Computed values

We ran r2SCAN+U+rVV10 on TlMnFe2Br8 [No. 8] and found that its effective density of valence states at 300 K is 2.8e+20 per cm³, its distance to the next valence band of its spin is 0.43 eV and its distance to the valence top of the other spin is 0.49 eV.

When AcScPuO6 [P-31c] is calculated with r2SCAN, the effective density of valence states at 300 K is 4.8e+20 per cm³, the distance to the next valence band of its spin is 0.00 eV and the distance to the valence top of the other spin is 1.16 eV.

When K2PbUCl8 [No. 10] is calculated with r2SCAN+U, the effective density of valence states at 300 K is 9.1e+19 per cm³, the distance to the next valence band of its spin is 0.09 eV and the distance to the valence top of the other spin is 0.18 eV.

We ran r2SCAN+U on Na2CaUCl8 [P2/m] and found that its effective density of valence states at 300 K is 6.7e+20 per cm³, its distance to the next valence band of its spin is 0.00 eV and its distance to the valence top of the other spin is 0.51 eV.

We ran r2SCAN on AgSn4(PO4)6 [No. 2] and found that its effective density of valence states at 300 K is 2.2e+20 per cm³, its distance to the next valence band of its spin is 0.01 eV and its distance to the valence top of the other spin is 0.08 eV.

When CrVO3 [No. 1] is calculated with r2SCAN+U, the effective density of valence states at 300 K is 3.8e+20 per cm³, the distance to the next valence band of its spin is 0.06 eV and the distance to the valence top of the other spin is 0.16 eV.

When Rb2CdU3S8 [No. 160] is calculated with r2SCAN+rVV10, the effective density of valence states at 300 K is 8.2e+20 per cm³, the distance to the next valence band of its spin is 0.00 eV and the distance to the valence top of the other spin is 1.62 eV.

We ran r2SCAN+U on BaCo4InO7 [No. 1] and found that its effective density of valence states at 300 K is 1.3e+20 per cm³, its distance to the next valence band of its spin is 0.09 eV and its distance to the valence top of the other spin is 0.03 eV.

When TlCoMnCl6 [No. 1] is calculated with r2SCAN+U+rVV10, the effective density of valence states at 300 K is 5e+19 per cm³, the distance to the next valence band of its spin is 0.30 eV and the distance to the valence top of the other spin is 0.01 eV.

When EuInGe2O7 [No. 5] is calculated with r2SCAN, the effective density of valence states at 300 K is 4.7e+20 per cm³, the distance to the next valence band of its spin is 0.06 eV and the distance to the valence top of the other spin is 0.47 eV.

We ran r2SCAN on Rb3LiPu2O6 [C2/m] and found that its effective density of valence states at 300 K is 9.5e+19 per cm³, its distance to the next valence band of its spin is 0.24 eV and its distance to the valence top of the other spin is 2.25 eV.

When Li2UPuN4 [No. 119] is calculated with r2SCAN, the effective density of valence states at 300 K is 1.1e+20 per cm³, the distance to the next valence band of its spin is 0.05 eV and the distance to the valence top of the other spin is 0.59 eV.